Calculations on SnGeSe4 (space group C2/m) (+0.75% equibiaxial strain in (100)) with PET-OMAD-S+D3(BJ) (machine-learned potential) (remark: doubtful: it relaxed to a cell whose proportions differ from the given one's by over 8%) yield an average volume per atom of 21.8 Å³ per atom.